First-principles data

## amorphous Ga-Zn-O with Ga:Zn = 5:1, Ga atom (bonded to 4 O; 3.86 Å from the defect) at interstitial H (charge -1; as H on metal; nearest metals Ga at 1.6 Å, Ga at 2.3 Å, Ga at 2.6 Å, Ga at 3.0 Å and Ga at 3.2 Å)
HSE06 on r²SCAN geometries results
remark: such values missed their lab check; a learned potential made the glass; usually not the lowest form at this charge
quadrupole coupling C_Q of ⁷¹Ga: 15.7 MHz

## amorphous In-Ga oxide (In:Ga = 1:5), Ga atom (bonded to 4 O; to 5 O without the defect; 2.24 Å from the defect) at an O vacancy (charge +2; the missing O was bonded to 3 Ga; nearest metals Ga at 2.2 Å, Ga at 2.3 Å, Ga at 2.3 Å, Ga at 3.4 Å and In at 3.4 Å)
LAK on r²SCAN geometries results
remark: such values missed their lab check; a learned potential made the glass
quadrupole coupling C_Q of ⁷¹Ga: 17.2 MHz